At the HSE06 with spin-orbit coupling where it matters, averaged at 300 K, over all directions level, SnZnAg2TeS3 (space group Cm, no. 8) shows a mean hole mass in HSE06 of 0.75 mₑ.